First-principles data

## an O vacancy holding two H in amorphous In-Ga-Zn oxide (In:Ga:Zn = 2:1:1)
DD-PBE0 results
remark: a learned potential made the glass; not checked against measurements
standard deviation over sites of the transition level (+2/0): 0.20 eV
standard deviation over sites of the transition level (+2/0, after any downhill hop at each charge): 0.26 eV